* AuSbSe (Cm): r²SCAN+rVV10 interband ε2 at 3 eV 17, interband ε2 at 5 eV 6.9
* MgAu2Zn (P4/mmm, tetragonal): DFT (r2SCAN) interband ε2 at 3 eV 4.4, interband ε2 at 5 eV 3.1
* Pt8Zn2Si (C2/m, monoclinic): DFT (r2SCAN) interband ε2 at 3 eV 12, interband ε2 at 5 eV 6.7
* CrFeIr2 (Pmmm, orthorhombic): DFT (r2SCAN) interband ε2 at 0.5 eV 65, interband ε2 at 0.75 eV 60, interband ε2 at 1 eV 57, interband ε2 at 1.25 eV 56, interband ε2 at 1.5 eV 51, interband ε2 at 2 eV 40
* LaRhSi2 (R-3m): DFT (r2SCAN) interband ε2 at 3 eV 12, interband ε2 at 5 eV 9.8
* Ba2IrGa6 (P-3m1, trigonal): DFT (r2SCAN) interband ε2 at 3 eV 9.7, interband ε2 at 5 eV 6.2
* Hf2NbVGe2 (Immm): DFT (r2SCAN) interband ε2 at 0.5 eV 40, interband ε2 at 0.75 eV 35, interband ε2 at 1 eV 33, interband ε2 at 1.25 eV 30, interband ε2 at 1.5 eV 28, interband ε2 at 2 eV 21
* C15 ZrNi2: DFT (r2SCAN) interband ε2 at 0.5 eV 67, interband ε2 at 0.75 eV 57, interband ε2 at 1 eV 48, interband ε2 at 1.25 eV 58, interband ε2 at 1.5 eV 53, interband ε2 at 2 eV 25
* In4Se3S2 (C2/m, monoclinic): r²SCAN+rVV10 interband ε2 at 3 eV 7.6, interband ε2 at 5 eV 9.6
* BaCuMgTe3 (Cmcm, orthorhombic): r²SCAN+rVV10 interband ε2 at 0.5 eV 24, interband ε2 at 0.75 eV 13, interband ε2 at 1 eV 6.9, interband ε2 at 1.25 eV 5.3, interband ε2 at 1.5 eV 2.5, interband ε2 at 2 eV 0.64
* TaZnGa (Amm2, orthorhombic): DFT (r2SCAN) interband ε2 at 0.5 eV 45, interband ε2 at 0.75 eV 38, interband ε2 at 1 eV 38, interband ε2 at 1.25 eV 31, interband ε2 at 1.5 eV 26, interband ε2 at 2 eV 23
* MgCu (R-3m): DFT (r2SCAN) interband ε2 at 3 eV 8.5, interband ε2 at 5 eV 3.0
* SrCuAs2 (I4/mmm): DFT (r2SCAN) interband ε2 at 0.5 eV 35, interband ε2 at 0.75 eV 20, interband ε2 at 1 eV 17, interband ε2 at 1.25 eV 7.0, interband ε2 at 1.5 eV 3.6, interband ε2 at 2 eV 1.8
* Mg8AgZn2 (C2/m): DFT (r2SCAN) interband ε2 at 0.5 eV 103, interband ε2 at 0.75 eV 59, interband ε2 at 1 eV 55, interband ε2 at 1.25 eV 58, interband ε2 at 1.5 eV 46, interband ε2 at 2 eV 19
* LiY4ZnAl2 (R-3m, rhombohedral): DFT (r2SCAN) interband ε2 at 3 eV 14, interband ε2 at 5 eV 4.2
* Mg3Pd2Sn (P4/mmm): DFT (r2SCAN) interband ε2 at 3 eV 7.5, interband ε2 at 5 eV 3.8
* BaMgAg4In2 (R-3m, rhombohedral): DFT (r2SCAN) interband ε2 at 3 eV 9.5, interband ε2 at 5 eV 3.2
* YMg4Au (P-62m): DFT (r2SCAN) interband ε2 at 3 eV 8.8, interband ε2 at 5 eV 3.7
* Sr3Ir2Zn4 (C2/m, monoclinic): DFT (r2SCAN) interband ε2 at 3 eV 8.8, interband ε2 at 5 eV 3.5
* PdPt6Ge (Fmmm, orthorhombic): DFT (r2SCAN) interband ε2 at 3 eV 13, interband ε2 at 5 eV 6.7
* Ti3VCo2 (P4/mmm, tetragonal): DFT (r2SCAN) interband ε2 at 0.5 eV 58, interband ε2 at 0.75 eV 38, interband ε2 at 1 eV 25, interband ε2 at 1.25 eV 26, interband ε2 at 1.5 eV 25, interband ε2 at 2 eV 22
* BaCaAu4In2 (R-3m, rhombohedral): DFT (r2SCAN) interband ε2 at 3 eV 7.3, interband ε2 at 5 eV 5.1
* Hf2WZn (P4/mmm): DFT (r2SCAN) interband ε2 at 0.5 eV 60, interband ε2 at 0.75 eV 39, interband ε2 at 1 eV 18, interband ε2 at 1.25 eV 15, interband ε2 at 1.5 eV 16, interband ε2 at 2 eV 15
* Ni3Si2 (Pnma, orthorhombic): DFT (r2SCAN) interband ε2 at 0.5 eV 100, interband ε2 at 0.75 eV 55, interband ε2 at 1 eV 30, interband ε2 at 1.25 eV 22, interband ε2 at 1.5 eV 20, interband ε2 at 2 eV 15